First-principles data

At the HSE level, a complex of a vacancy on the oxygen sublattice and chlorine replacing oxygen in sapphire (Al2O3) (charge 0, spin 1/2, about C1 symmetry, nucleus: Al with 5 O at 1.82 to 2.06 Å, 2.56 Å from the atom with the most spin) (remark: the isotropic part lacks core polarization) shows a ²⁷Al Fermi contact coupling A_iso of 457 MHz and a b(²⁷Al) = (A∥ − A_iso)/2 of 22.4 MHz.
According to HSE, a complex of a nitrogen interstitial and interstitial hydrogen in wurtzite AlN in P63mc (charge +1, spin 1/2, about C1 symmetry, nucleus: Al with 4 N at 1.85 to 1.87 Å, 1.85 Å from the atom with the most spin) (remark: the isotropic part lacks core polarization) has a ²⁷Al Fermi contact coupling A_iso of -23.5 MHz and a b(²⁷Al) = (A∥ − A_iso)/2 of 0.54 MHz.